DFT results

Crystal  Case  Theory  Remark  SAM thickness (uncoated surface's top atom to molecules' top atom, H atoms excluded) [Å]
pristine α-Al2O3(0001)  ordered monolayer of the sulfonic acid C8H18O3S (R-SO3H → RSO3* + H*, R = octyl, H* on a surface anion), coverage 2.56 molecules nm⁻², 1 per surface cell  rev-vdW-DF2  this kind of calculation missed its lab check  7.9
TiO2 (anatase, (101) surface, no adsorbates)  ordered monolayer of the carboxylic acid C12H24O2 (R-COOH → RCOO* + H*, R = undecyl, H* on a surface anion), coverage 2.58 molecules nm⁻², 1 per surface cell  rev-vdW-DF2  this kind of calculation missed its lab check  8.4
bare Cu2O(111) surface  ordered monolayer of the thiol C12H10S (R-SH → RS* + H*, R = biphenyl-4-yl, H* on a surface anion), coverage 3.23 molecules nm⁻², 1 per surface cell  rev-vdW-DF2  this kind of calculation missed its lab check; a non-stoichiometric surface may be more stable; includes a rearrangement of the surface  7.1
clean copper (111) surface  ordered monolayer of the phosphonic acid C10H6F17O3P (R-PO(OH)2 → RPO3* + H2, R = 1H,1H,2H,2H-perfluorodecyl), coverage 2.6 molecules nm⁻², 1 per surface cell  rev-vdW-DF2  this kind of calculation missed its lab check  12.6